r2SCAN run on niobium monophosphide (space group I4₁md), (112) surface finished: surface energy γ = 2.21 J/m2
r2SCAN run on Co4GaGe3 (space group R3), (01-12) surface finished: surface energy γ = 1.41 J/m2